DFT results

α-cristobalite SiO$_2$(101) surface with 4.9 single silanol groups per nm², band of the skeletal bend at O bonded to C and Ru (mixed with the skeletal bend at Ru bonded to four O; one mode per cell) at the reacting site after the step O-Ru(C5H5)* + HCOOH → O-Ru(O2CH)* + CpH (earlier: RuCp2 binds at O-H and loses Cp as CpH), computational cell 1.6 nm² in area; rev-vdW-DF2 (remark: such values missed their lab check in r2SCAN+rVV10; the product may have lower forms); band position (harmonic approximation) 773 cm^-1